Computed values

## SiBr(CH3)2* dissociation into SiBrCH3* and CH3* on W(110)
rev-vdW-DF2 results
C–Si distance in the transition state, breaking bond: 2.29 Å
magnitude of the imaginary frequency at the transition state in the rigid-slab approximation: 153 cm-1
q_Bader(ads) at the TS: -0.55 e
ZPVE correction to the forward barrier height: -0.01 eV

## reaction SiH3CH3* → CH3* + SiH3* on Ru/Si-terminated CsCl-type RuSi(110) precovered with 13.4 O per nm², supercell area of 0.97 nm²
rev-vdW-DF2 results
remark: the layer has a lower arrangement that the search missed; the surface itself rearranges; counts from the reactant's rearranged layer; the top may be too high, as its layer is in a higher form than the reactant's; may include a further rebuilding of the surface
C–Si distance in the transition state, breaking bond: 2.40 Å
magnitude of the imaginary frequency at the transition state in the rigid-slab approximation: 283 cm-1
q_Bader(ads) at the TS: -0.06 e
ZPVE correction to the forward barrier height: 0.01 eV

## the reaction SiF2CH3* → CH3* + SiF2* on Si-terminated ZrSi2(021) (axes c < a < b)
rev-vdW-DF2 results
C–Si distance in the transition state, breaking bond: 2.04 Å
magnitude of the imaginary frequency at the transition state in the rigid-slab approximation: 193 cm-1
q_Bader(ads) at the TS: -0.50 e
ZPVE correction to the forward barrier height: -0.05 eV